First-principles data

Crystal	System	Method	Remark	Result
InGaZnO4 (amorphous)	O atom (neighbours Ga at 1.90 Å (which has 4 O), Ga at 1.90 Å (4 O), Zn at 2.09 Å (4 O), Zn at 2.20 Å (5 O); 2.72 Å from the defect) at an O vacancy (charge +2; the missing O was bonded to 1 Ga and 3 Zn; nearest metals Zn at 2.1 Å, Zn at 2.6 Å, Zn at 2.7 Å, Ga at 2.9 Å and In at 3.5 Å)	LAK ΔSCF on r2SCAN geometries	not checked against measurements; a learned potential made the glass; without the cell's charged background, about 0.2 eV higher per unit of positive charge	core-level O 1s binding-energy shift (relative to its element's mean in the defect-free film) 0.30 eV
amorphous SiO2 with 4.1 OH per nm²	O atom (in a molecule with no bond to the surface; bonded to H and C; donating an H bond to O) of intact adsorbed acetylacetone (enol), coverage 0.69 per nm²	PBEsol ΔSCF on r2SCAN+rVV10 geometries	not checked against measurements; one small patch, and a learned potential made the glass; the surface is metastable, as it has a lower form	core-level O 1s binding-energy shift (relative to O bonded to H and C in gaseous Hacac) 0.04 eV